Simulation summary

| Compound | Space group | System | Method | Remark | Formation energy [eV] |
|---|---|---|---|---|---|
| In2AlN3 | P3m1 | neutral In vacancy (site 2 of 2), 24-atom cell, from the pure elements | DFT (PBEsol) | doubtful: the cell isn't fully relaxed | 6.08 |
| demicheleite-(Br) (BiSBr) | - | neutral Br-on-S antisite defect (Br_S), 24-atom cell, chemical potentials of the pure elements | SevenNet-0+D3(BJ) (machine-learned potential) | - | -0.29 |
| Sb2SeTe2 | R3m, No. 160 | neutral Sb-on-Te antisite defect (Sb_Te) (3-fold site), 35-atom cell, chemical potentials of the pure elements | r2SCAN+D3(BJ) | doubtful: it includes the strain energy of another functional's geometry | 0.52 |
| WNbS4 | P-6m2, No. 187 | neutral vacant S site (Va_S) (next to 3 W), 24-atom cell, chemical potentials of the pure elements | PET-MAD-S 1.6 (machine-learned potential) | doubtful: it includes the strain energy of another functional's geometry | 3.77 |
| pyrochlore In2Ge2O7 | - | neutral vacant O site (Va_O) (4-fold site), 44-atom cell, chemical potentials of the pure elements | DFT-LDA | - | 4.64 |
| TaMo3S8 | Pmm2 | neutral S vacancy (site 1 of 4), 24-atom cell, from the pure elements | PBE+D3(BJ) | - | 3.47 |
| MgZn5O6 | P3m1 | neutral O vacancy (site 1 of 6), 36-atom cell, from the pure elements | DFT (PBEsol) | doubtful: it includes the strain energy of another functional's geometry | 4.12 |
| Nb4CN3 | P-3m1 | neutral N vacancy (site 2 of 2), 32-atom cell, from the pure elements | DFT (PBEsol) | - | 2.92 |